Simulation summary

formula & space group & theory & result \\
\hline
Li3BaFeN3 & R-3 & DFT (r2SCAN) & quadrupole coupling size (N) 0.827 MHz; highest NQR line (N) 0.662 MHz \\
GeVSe3 & P-1 & r2SCAN+rVV10 & electrons per atom (filled shells, Ge 4s) 1.3; band centre from the valence band top (filled shells, Ge 4s) -9.26 eV; electrons per atom (filled shells, Ge 4p) 2.4; electrons per atom (filled shells, V 3d) 3.6; band centre from the valence band top (filled shells, V 3d) -1.45 eV; electrons per atom (filled shells, Se 4p) 4.5 \\